{"compound": "Al₂O₃ (amorphous, 7.2 surface F per nm²)", "system": "reaction Hf(OtBu)4 → Hf(OtBu)3* + OtBu* (Hf(OtBu)4 = tetrakis(tert-butoxo)hafnium), lateral cell area 2.22 nm², under 10 Pa of gas", "method": "transition-state theory on r2SCAN+rVV10", "remark": "this method missed its lab check on sticking probabilities; a higher saddle may lie on the way; an unconfirmed saddle; includes a rearrangement of the surface; one patch of a glass that a learned potential made; the slab has a lower form; with estimated vibrations", "log10 of the net rate per site in s⁻¹ at 150 °C, for this reaction in the absence of competing ones": 4.1, "log10 of the net rate per site in s⁻¹ at 250 °C, for this reaction in the absence of competing ones": 4.0, "log10 of the net rate per site in s⁻¹ at 350 °C, for this reaction in the absence of competing ones": 4.0, "log10 of the net rate per site in s⁻¹ at 450 °C, for this reaction in the absence of competing ones": 4.0}
{"compound": "pristine Cu(111)", "system": "reaction C2H2N3* + H2 → triazole + H* at a full inhibitor layer of 1,2,4-triazole (bound by triazole → C2H2N3* + ½ H2; 5.4 per nm²), lateral cell area 1.48 nm², under 10 Pa of gas", "method": "transition-state theory on r2SCAN+rVV10", "remark": "this method missed its lab check on layers' densities and losses; a higher saddle may lie on the way; a lower path may exist; an unconfirmed saddle; the loss may only thin the layer; with estimated vibrations", "log10 of the net rate per site in s⁻¹ at 150 °C, for this reaction in the absence of competing ones": -8.5, "log10 of the net rate per site in s⁻¹ at 250 °C, for this reaction in the absence of competing ones": -6.2, "log10 of the net rate per site in s⁻¹ at 350 °C, for this reaction in the absence of competing ones": -4.5, "log10 of the net rate per site in s⁻¹ at 450 °C, for this reaction in the absence of competing ones": -3.3}
{"compound": "TiN(111), with a full layer of O in the places of the next N, and H on one O in three, carrying the product of O-H* + MoCp2H2 → O-MoH(C5H5)2* + H2", "system": "reaction MoH(C5H5)2* + H2 → MoH2(C5H5)2* + H* (with that H on an atom that held the fragment), lateral cell area 0.93 nm², under 10 Pa of gas", "method": "transition-state theory on r2SCAN+rVV10", "remark": "not checked against measurements; a by-product's leaving isn't counted; a product has no bond to the surface, and might desorb; a structure isn't fully relaxed; other bonds change too; the precursor's own reaction is doubtful; the reference surface relaxed to a lower form", "log10 of the net rate per site in s⁻¹ at 150 °C, for this reaction in the absence of competing ones": -8.2, "log10 of the net rate per site in s⁻¹ at 250 °C, for this reaction in the absence of competing ones": -6.1, "log10 of the net rate per site in s⁻¹ at 350 °C, for this reaction in the absence of competing ones": -4.7, "log10 of the net rate per site in s⁻¹ at 450 °C, for this reaction in the absence of competing ones": -3.6}
{"compound": "bare Mo(110)", "system": "reaction MoF6 → MoF4* + F* + F* at a full inhibitor layer of (dimethylamino)trimethylsilane (bound by SiMe3(NMe2) → SiC5H14N* + ½ H2; 2.0 per nm²), less one molecule per cell,, 1.54 nm² cell, gas at 10 Pa", "method": "transition-state theory on optB88-vdW//r2SCAN+rVV10", "remark": "not checked against measurements; from a constrained structure, not a true saddle; other bonds change too; with estimated vibrations", "log10 of the net rate per site in s⁻¹ at 250 °C, for this reaction in the absence of competing ones": 4.2, "log10 of the net rate per site in s⁻¹ at 400 °C, for this reaction in the absence of competing ones": 4.1, "log10 of the net rate per site in s⁻¹ at 550 °C, for this reaction in the absence of competing ones": 4.1}
{"compound": "a-SiO₂ with a surface OH coverage of 4.1 per nm²", "system": "reaction [C7H5O2]* + MoCl5 → Cl* + [C7H5O2]MoCl4 at a full inhibitor layer of benzoic acid (bound by PhCOOH + OH* → C7H5O2* + H2O; 3.4 per nm²), lateral cell area 1.45 nm², under 10 Pa of gas", "method": "transition-state theory on optB88-vdW//r2SCAN+rVV10", "remark": "not checked against measurements; one patch of a glass that a learned potential made; the slab has a lower form; with estimated vibrations", "log10 of the net rate per site in s⁻¹ at 250 °C, for this reaction in the absence of competing ones": -13.2, "log10 of the net rate per site in s⁻¹ at 400 °C, for this reaction in the absence of competing ones": -10.4, "log10 of the net rate per site in s⁻¹ at 550 °C, for this reaction in the absence of competing ones": -8.6}
{"compound": "a-Si₃N₄ surface bearing 4.3 NH₂ groups and 4.3 NH groups per nm²", "system": "reaction [C8H17O3P]H* + HfCp(NMe2)3 → [C8H17O3P]Hf(C5H5)(NMe2)2* + HNMe2 (HfCp(NMe2)3 = (cyclopentadienyl)tris(dimethylamido)hafnium) at a full inhibitor layer of octylphosphonic acid (bound by OctPO3H2 + NH2* → PC8H18O3* + NH3; 4.3 per nm²), lateral cell area 1.16 nm², under 10 Pa of gas", "method": "transition-state theory on optB88-vdW//r2SCAN+rVV10", "remark": "not checked against measurements; from a constrained structure, not a true saddle; its edge-sharing tetrahedra may be unusually reactive; one patch of a glass that a learned potential made; the final products' energy is unknown; the slab has a lower form; with estimated vibrations", "log10 of the net rate per site in s⁻¹ at 150 °C, for this reaction in the absence of competing ones": -64.0, "log10 of the net rate per site in s⁻¹ at 250 °C, for this reaction in the absence of competing ones": -52.6, "log10 of the net rate per site in s⁻¹ at 350 °C, for this reaction in the absence of competing ones": -44.8}
{"compound": "H-terminated Si(100)-(2×1), one H per surface dimer atom", "system": "reaction C4H10O3P* + H2 → BuPO3H2 + H* at a full inhibitor layer of butylphosphonic acid (bound by BuPO3H2 + H* → PC4H10O3* + H2; 5.1 per nm²), lateral cell area 1.18 nm², under 10 Pa of gas", "method": "transition-state theory on rev-vdW-DF2//r2SCAN+rVV10", "remark": "r2SCAN+rVV10 missed its lab check on layers' densities and losses; an upper limit; from a constrained structure, not a true saddle; with estimated vibrations", "log10 of the net rate per site in s⁻¹ at 150 °C, for this reaction in the absence of competing ones": -27.1, "log10 of the net rate per site in s⁻¹ at 250 °C, for this reaction in the absence of competing ones": -21.2, "log10 of the net rate per site in s⁻¹ at 350 °C, for this reaction in the absence of competing ones": -17.1, "log10 of the net rate per site in s⁻¹ at 450 °C, for this reaction in the absence of competing ones": -14.2}
{"compound": "adsorbate-free Si₀.₅Ge₀.₅(100) with p(2×2) dimer buckling", "system": "reaction Si3H8 → SiH2(SiH3)* + SiH3*, lateral cell area 1.22 nm², under 10 Pa of gas", "method": "transition-state theory on r2SCAN+rVV10", "remark": "this method missed its lab check on sticking probabilities; a higher saddle may lie on the way; a lower path may exist; an unconfirmed saddle; one random arrangement of the alloy; with estimated vibrations", "log10 of the net rate per site in s⁻¹ at 150 °C, for this reaction in the absence of competing ones": 4.4, "log10 of the net rate per site in s⁻¹ at 250 °C, for this reaction in the absence of competing ones": 3.9, "log10 of the net rate per site in s⁻¹ at 350 °C, for this reaction in the absence of competing ones": 3.2, "log10 of the net rate per site in s⁻¹ at 450 °C, for this reaction in the absence of competing ones": 2.4}
{"compound": "pristine W(110)", "system": "reaction WOCl4 → WOCl3* + Cl* at a full inhibitor layer of (dimethylamino)trimethylsilane (bound by SiMe3(NMe2) → SiC5H14N* + ½ H2; 2.0 per nm²), lateral cell area 1.48 nm², under 10 Pa of gas", "method": "transition-state theory on rev-vdW-DF2//r2SCAN+rVV10", "remark": "not checked against measurements; from a constrained structure, not a true saddle; may include the layer's own decomposition; other bonds change too; with estimated vibrations", "log10 of the net rate per site in s⁻¹ at 250 °C, for this reaction in the absence of competing ones": 4.1, "log10 of the net rate per site in s⁻¹ at 400 °C, for this reaction in the absence of competing ones": 4.0, "log10 of the net rate per site in s⁻¹ at 550 °C, for this reaction in the absence of competing ones": 4.0}
{"compound": "amorphous HfO2 with 6.7 OH per nm²", "system": "reaction SiH3(nBu) → SiH2(nBu)* + H* (with one of the surface's OH pulled off it and onto the Si in the product's settled form, so that the unit has no bond to the surface; SiH3(nBu) = butylsilane), 1.19 nm² cell, gas at 10 Pa", "method": "transition-state theory on r2SCAN+rVV10", "remark": "this method missed its lab check on sticking probabilities; a product has no bond to the surface, and might desorb; one patch of a glass that a learned potential made; the product can fall back, so it assumes a further step that takes 1 s; with estimated vibrations", "log10 of the net rate per site in s⁻¹ at 150 °C, for this reaction in the absence of competing ones": -12.4, "log10 of the net rate per site in s⁻¹ at 250 °C, for this reaction in the absence of competing ones": -13.0, "log10 of the net rate per site in s⁻¹ at 350 °C, for this reaction in the absence of competing ones": -13.4, "log10 of the net rate per site in s⁻¹ at 450 °C, for this reaction in the absence of competing ones": -13.6}
{"compound": "hydroxylated w-ZnO(0001) with 5.6 bridging OH nm⁻²", "system": "reaction MoO2Cl2 → MoO2Cl* + Cl* at a full inhibitor layer of aniline (bound by aniline + OH* → C6H6N* + H2O; 4.9 per nm²), less one molecule per cell,, lateral cell area 1.44 nm², under 10 Pa of gas", "method": "transition-state theory on HSE06-D3(BJ)//r2SCAN+rVV10", "remark": "not checked against measurements; from a constrained structure, not a true saddle; in the adsorbed product the ligand only bridges to the surface; other bonds change too; the polar slab has an unscreened field; the product can fall back, so it assumes a further step that takes 1 s; the top may be a constrained point on the way into the layer; the top of the way in, as none of the reaction's own was located; with estimated vibrations", "log10 of the net rate per site in s⁻¹ at 250 °C, for this reaction in the absence of competing ones": -0.8, "log10 of the net rate per site in s⁻¹ at 400 °C, for this reaction in the absence of competing ones": -2.7, "log10 of the net rate per site in s⁻¹ at 550 °C, for this reaction in the absence of competing ones": -4.7}
{"compound": "amorphous MoO₃, OH coverage 4.1 nm⁻² (native MoOx model)", "system": "reaction O-H* + Ru(cymene)(chd) → O-Ru(chd)(cymene·H)* (Ru(cymene)(chd) = (1,3-cyclohexadiene)(p-cymene)ruthenium), lateral cell area 1.46 nm², under 10 Pa of gas", "method": "transition-state theory on rev-vdW-DF2//r2SCAN+rVV10", "remark": "this method missed its lab check on sticking probabilities; a lower path may exist; a spin crossing wasn't calculated; a structure isn't fully relaxed; its electronic state is in doubt; one patch of a glass that a learned potential made; the product can fall back, so it assumes a further step that takes 1 s; with estimated vibrations", "log10 of the net rate per site in s⁻¹ at 150 °C, for this reaction in the absence of competing ones": -10.3, "log10 of the net rate per site in s⁻¹ at 250 °C, for this reaction in the absence of competing ones": -9.5, "log10 of the net rate per site in s⁻¹ at 350 °C, for this reaction in the absence of competing ones": -10.4, "log10 of the net rate per site in s⁻¹ at 450 °C, for this reaction in the absence of competing ones": -11.1}